{"formula": "YAG (Y3Al5O12)", "sg": "Ia-3d", "case": "Pd on Al's site, on the 16a site with 6 O neighbours at a mean 1.92 Å", "xc": "r²SCAN", "remark": "the spin is unsure", "Pd site-projected magnetic moment inside the PAW augmentation sphere, defect charge -1 [μB]": 1.38, "Pd site-projected magnetic moment inside the PAW augmentation sphere, defect charge -2 [μB]": 0.80}